RPA@r2SCAN predicts that tantalum dioxide in Fm-3m has an energy relative to the rutile phase of 188.5 meV atom⁻¹.

SevenNet-0 (machine-learned potential) predicts that calcium hydride in Fm-3m (CaF2-type starting structure) has an energy relative to the rutile phase of -133.3 meV atom⁻¹.

DFT-HSE06 predicts that cubic bismuth dioxide (remark: doubtful: it includes the strain energy of another functional's geometry) has an energy relative to the rutile phase of 148.9 meV atom⁻¹.